polar orthorhombic HfO2 (space group Pca21, No. 29), H interstitial, μ_tot(q = 0) = 1 μB, μ_tot(q = -1) = 0 μB, q = 0 in a metastable atomic configuration by r2SCAN + one-dimensional multiphonon theory with HSE06 coupling (remark: one charge is never the lowest (negative U); from an extrapolated curve; such values missed their lab check badly, and real capture can be far faster) → direct multiphonon capture cross-section at 300 K (electron capture at charge 0) 5.6e-16 cm²